When ScIn2YN4 [C2/m] is calculated with r²SCAN (remark: doubtful), the hole eff. mass (directional harmonic avg.) is 0.436 m_e. We ran PBE+D3(BJ) on ordered In0.75Ga0.25Se [P3m1] and found that its hole eff. mass (directional harmonic avg.) is 0.121 m_e, its VRH shear modulus G is 14.94 GPa, its VRH-averaged elastic modulus E is 37.94 GPa, its second-order elastic constant C11 is 67.47 GPa and its second-order elastic constant C12 is 21.17 GPa. When zincblende indium monophosphide [F-43m] ((001)-plane biaxial strain: +2%, cell clamped out of plane) is calculated with PBE+D4, the hole eff. mass (directional harmonic avg.) is 0.081 m_e, the E_strained − E_unstrained is 8.736 meV atom⁻¹ and the mean biaxial stress (tension positive) is 2.633 GPa. Experimentally, unstrained InP (sphalerite, F-43m) has a hole mass of 0.4 m_e. When Ba3In2O3Se3 [Imm2] (at the lattice parameters of Ba3In2O3S3) is calculated with GGA-PBEsol (remark: doubtful), the hole eff. mass (directional harmonic avg.) is 0.544 m_e. When polar orthorhombic zirconium(IV) oxide (under biaxial strain of -0.5% in the (001) plane) is calculated with GGA-PBEsol, the hole eff. mass (directional harmonic avg.) is 1.990 m_e, the E_strained − E_unstrained is 0.812 meV atom⁻¹ and the mean biaxial stress (tension positive) is -2.268 GPa. We ran GGA-PBEsol on anti-K2NiF4-type Ca4As2O and found that its hole eff. mass (directional harmonic avg.) is 0.326 m_e. We ran optB88-vdW on ordered Cd0.6Zn0.4S0.6Se0.4 [Cm] (+0.75% uniaxial deformation along [001]) and found that its hole eff. mass (directional harmonic avg.) is 0.251 m_e. When Si2N2O [Cmc21] (-0.8% biaxial strain in the (001) plane) is calculated with PBEsol+D3(BJ) (remark: doubtful), the hole eff. mass (directional harmonic avg.) is 3.477 m_e. When GaAl2N3 [P3m1] ((10-10)-plane biaxial strain: +1.5%, cell clamped out of plane) is calculated with GGA-PBE (remark: doubtful), the hole eff. mass (directional harmonic avg.) is 0.540 m_e. We ran LDA on CdPtH6 [R-3] (at 6 GPa) and found that its hole eff. mass (directional harmonic avg.) is 0.473 m_e. When B3NP2 [P3m1] (+1.5% strain along the [11-20] axis, no transverse cell relaxation) is calculated with GGA-PBEsol, the hole eff. mass (directional harmonic avg.) is 0.354 m_e. When GeSi11 [Cm] ((001)-plane biaxial strain: +3.6%, cell clamped out of plane) is calculated with optB88-vdW, the hole eff. mass (directional harmonic avg.) is 0.185 m_e. When Ba2OBr2 [Cmmm] is calculated with RPBE (remark: doubtful), the hole eff. mass (directional harmonic avg.) is 2.250 m_e. When Mg6ZnSe7 [R-3m] is calculated with GGA-PBEsol, the hole eff. mass (directional harmonic avg.) is 0.653 m_e. We ran r2SCAN+rVV10 on SbAlP2 [Cm] and found that its hole eff. mass (directional harmonic avg.) is 0.799 m_e. We ran GGA-PBE on orthorhombic tridymite (SiO2) [C2221] (-0.5% uniaxial strain along [100]) (remark: doubtful) and found that its hole eff. mass (directional harmonic avg.) is 2.432 m_e. We ran rev-vdW-DF2 on Ca3SnCl8 [P3m1] and found that its hole eff. mass (directional harmonic avg.) is 4.180 m_e. We ran r²SCAN on orthorhombic lanthanum orthotantalate (shear strain of +3% between the [100] and [010] directions) (remark: doubtful) and found that its hole eff. mass (directional harmonic avg.) is 2.630 m_e. We ran GGA-PBEsol on RbKH4N2 [Pm] (+0.75% uniaxial strain along [100]) (remark: doubtful) and found that its hole eff. mass (directional harmonic avg.) is 1.482 m_e. When SnGeSiN4 [I2_12_12_1] is calculated with GGA-PBEsol (remark: doubtful), the hole eff. mass (directional harmonic avg.) is 1.721 m_e. We ran SCAN on chalcopyrite silver aluminum ditelluride (under biaxial strain of +1.5% in the (001) plane) and found that its hole eff. mass (directional harmonic avg.) is 0.290 m_e. When cubic strontium titanium trioxide [Pm-3m] is calculated with GGA-PBE, the hole eff. mass (directional harmonic avg.) is 1.168 m_e. When spinel nickel orthogermanate (under biaxial strain of -0.75% in the (001) plane) is calculated with GGA-PBEsol, the hole eff. mass (directional harmonic avg.) is 1.652 m_e, the maximum local spin moment is 1.537 Bohr magnetons, the E_strained − E_unstrained is 1.158 meV atom⁻¹ and the mean biaxial stress (tension positive) is -2.296 GPa. Measurements on unstrained Ni2GeO4 (spinel, Fd-3m) find an ordered moment of 2.2 μB (for Ni, neutron diffraction). When ordered In0.6Al0.4P0.6As0.4 [Cm] is calculated with GGA-PBE (remark: doubtful), the hole eff. mass (directional harmonic avg.) is 0.187 m_e.